First-principles data

trigonal Al₅Cu [P3̄m1] / rSCAN / electronic DOS in a window of about ±0.4 eV centered on the Fermi energy 0.373 states/eV per atom
Ag2GeTe3 [Imm2], (100) surface, 8.9 Å film / DFT (r2SCAN) / mean nearest-neighbor separation 2.612 angstrom / separation of the film's two opposite outermost atomic planes 7.370 angstrom / shortest interatomic contact 2.501 angstrom
orthorhombic Fe₃O₄ [Amm2], scandium incorporated on the iron sublattice (Sc_Fe) (site 1 of 2), 1 in 18 / r2SCAN+rVV10 / electronic DOS in a window of about ±0.4 eV centered on the Fermi energy 0.235 states/eV per atom / spin polarization near the Fermi level -14.29 % / total spin magnetic moment of the cell 5.011 μ_B / maximum atom-resolved spin moment 3.894 μ_B
rhombohedral Cr₂GeMnSe₆ [R3], neutral chromium self-interstitial (Crᵢ), 30-atom cell, from the pure elements / DFT-PBEsol / E_form -0.02 eV